Computed values

ordered Mo0.375W0.625 (Cmmm, #65) by r²SCAN -> phonon-limited resistivity at 300 K 6.0 μΩ cm
Sr2TeH2 (I4/mmm, #139) by RPA@r2SCAN -> formation energy -1.20 eV per atom
Mo2B3 (Imm2) by AM05 -> density of states within about 0.2 eV of the Fermi level 0.323 states/eV per atom
PtPd2Li (P4/mmm, #123) by HSEsol -> lowest optical phonon at the zone centre (negative if imaginary) 133.0 cm⁻¹
Cd2ZnSe2Te (Imm2, #44) by r²SCAN -> highest zone-centre vibration of the computed cell 196.3 cm⁻¹
Ba2HfS4 (I4/mmm, #139) by r²SCAN -> volume 27.6 Å³ per atom
ordered Cd0.6Zn0.4Te (I-4m2, #119) by r2SCAN+rVV10 -> electron effective mass 0.10 electron masses
TiAs2S6 (R3, #146), +1.5% (0001) biaxial strain, out-of-plane dimension fixed by r2SCAN+D3(BJ) -> lowest optical phonon at the zone centre (negative if imaginary) 99.81 cm⁻¹
ZnCd2SSe2 (P3m1, #156) by r²SCAN -> density of states within about 0.2 eV of the Fermi level 0.130 states/eV per atom
NbRhPtAg (I-4m2, #119) by WC -> calculated band gap 0.00 eV
RhCuAl4 (R-3m, #166) by r2SCAN+rVV10 -> calculated band gap 0.00 eV
In2AlNAs2 (P3m1, #156) by HSE06 -> calculated band gap 0.00 eV